Calculated properties

| formula | functional | theoretical maximum solar cell efficiency for a film 30 nm thick [%] | calculated absorption onset offset E_onset − E_g [eV] | optical anisotropy Δn (589 nm) | refractive index at 589 nm |
|---|---|---|---|---|---|
| chalcostibite CuSbS2 | an independent-particle absorption spectrum (r2SCAN+rVV10, shifted to HSE06's gap) | 12.6 | 0.11 | 0.211 | 4.05 |